We ran r2SCAN meta-GGA on interstitial H in a-InGaZnO4 cooled at a rate of 270 K ps⁻¹ (avg. over sites) (remark: a learned potential made the glass; not checked against measurements) and found that its lowest single-hop barrier (charge +1, the proton moves to another O) is 0.69 eV.
When H at an interstitial site in amorphous In-Zn oxide (In:Zn = 1:1 at. ratio) (avg. over sites) is calculated with DD-PBE0 (remark: a learned potential made the glass; not checked against measurements; in r2SCAN it would probably ionise first at some sites; a larger cell would probably lower r2SCAN's barrier at some sites), the lowest single-hop barrier (charge -1, H moves among the metals) is 0.81 eV.